Task: estimate the r²SCAN+U result for Mg4NiMn3O8 [C222].
Answer: gain of a spin spiral over the lowest collinear order 1.0 meV per magnetic atom, twist of the spin spiral 145 ° per nm, period of the spin spiral 25 Å and angle from collinear of the spiral's nearest spins that turn 80 °

Q: What does r²SCAN+U give for MgNiMnO4 [Cmmm, no. 65]?
A: The gain of a spin spiral over the lowest collinear order is 0.8 meV per magnetic atom, the twist of the spin spiral is 365 ° per nm, the period of the spin spiral is 10 Å and the angle from collinear of the spiral's nearest spins that turn is 76 °.

Q: What does r²SCAN+U give for Mg3MnVO5 [Cm, no. 8]?
A: The gain of a spin spiral over the lowest collinear order is 2.5 meV per magnetic atom, the twist of the spin spiral is 501 ° per nm, the period of the spin spiral is 7 Å and the angle from collinear of the spiral's nearest spins that turn is 75 °.

Task: estimate the r²SCAN+U result for FeSc2AlO6 [P-6m2, no. 187].
Answer: gain of a spin spiral over the lowest collinear order 17.9 meV per magnetic atom, twist of the spin spiral 750 ° per nm, period of the spin spiral 5 Å and angle from collinear of the spiral's nearest spins that turn 60 °

Q: What does r²SCAN+rVV10 give for Rb8Cu3Pd9S16 [P2/m]?
A: The gain of a spin spiral over the lowest collinear order is 2.0 meV per magnetic atom, the twist of the spin spiral is 203 ° per nm, the period of the spin spiral is 18 Å and the angle from collinear of the spiral's nearest spins that turn is 57 °.

Q: What does r²SCAN+U give for copper aluminate [I41/amd, no. 141]?
A: The gain of a spin spiral over the lowest collinear order is 0.0 meV per magnetic atom, the twist of the spin spiral is 0 ° per nm, the angle from collinear of the spiral's nearest spins that turn is 0.00 ° and the share of a twist's cost that competing couplings take away is 100 %.

Task: estimate the r2SCAN result for CaMnZnP2 [P3m1].
Answer: gain of a spin spiral over the lowest collinear order 17.3 meV per magnetic atom, twist of the spin spiral 596 ° per nm, period of the spin spiral 6 Å and angle from collinear of the spiral's nearest spins that turn 60 °

Q: What does r²SCAN+U give for Ba4Mo2TcO12 [R-3m]?
A: The gain of a spin spiral over the lowest collinear order is 5.2 meV per magnetic atom, the twist of the spin spiral is 205 ° per nm, the period of the spin spiral is 18 Å and the angle from collinear of the spiral's nearest spins that turn is 62 °.

Task: estimate the r²SCAN+U result for CaCr2O4 [Pmmn].
Answer: gain of a spin spiral over the lowest collinear order 0.0 meV per magnetic atom, twist of the spin spiral 0 ° per nm, angle from collinear of the spiral's nearest spins that turn 0.00 ° and share of a twist's cost that competing couplings take away 15 %

Q: What does r²SCAN+U give for Mn3SiO8 [C2/m]?
A: The gain of a spin spiral over the lowest collinear order is 1.3 meV per magnetic atom, the twist of the spin spiral is 313 ° per nm, the period of the spin spiral is 12 Å and the angle from collinear of the spiral's nearest spins that turn is 88 °.

Task: estimate the r²SCAN+U result for Mg2FeScMo2O8 [Pmma].
Answer: gain of a spin spiral over the lowest collinear order 0.7 meV per magnetic atom, twist of the spin spiral 98 ° per nm, period of the spin spiral 37 Å and angle from collinear of the spiral's nearest spins that turn 57 °

Q: What does r2SCAN give for Mn4Rh2GaSi [P-4m2, no. 115]?
A: The gain of a spin spiral over the lowest collinear order is 4.1 meV per magnetic atom, the twist of the spin spiral is 153 ° per nm, the period of the spin spiral is 24 Å and the angle from collinear of the spiral's nearest spins that turn is 31 °.